First-principles data

With DFT-PBEsol, we obtain for intermetallic La2Co3Ir (space group R-3m) an electronic DOS in a window of about ±0.4 eV centered on the Fermi energy of 1.398 states/eV per atom, a polycrystalline shear modulus in the Voigt-Reuss-Hill approximation of 39.00 GPa, an E_VRH of 107.5 GPa, a highest Gamma-point phonon wavenumber of the calculated cell of 222.5 cm^-1, a ΔE_mix vs. Fd-3m LaIr2 and Fd-3m LaCo2 of -20.84 meV/atom and a Poisson's ratio (Voigt–Reuss–Hill average) of 0.379. Calculations on a neutral missing Mg atom (site 2 of 2) in Mg3Zn4O7 (magnesium zinc oxide) (space group C2) (28-atom cell) with DFT-HSE06 yield a theoretical widest DOS gap near the Fermi level E_F of 2.245 eV, a theoretical E_gap (HOMO-LUMO) of 0.360 eV, a net μ_spin per cell of 2 μ_B and a highest spin moment of any atom of 0.630 μ_B. Calculations on the (11-20) face of CsO3Br (space group R3m) (9.7 Å film) with MS1 yield an E_vac − E_VBM of 6.61 eV. With optPBE-vdW, we obtain for a neutral missing P atom in W2Fe3P (tungsten iron phosphide) (space group P6_3/mmc) (36-atom cell) an electronic DOS in a window of about ±0.4 eV centered on the Fermi energy of 1.143 states/eV per atom, a spin polarisation in the vicinity of the Fermi level of -25.81 %, a net μ_spin per cell of 27.21 μ_B and a highest spin moment of any atom of 1.695 μ_B.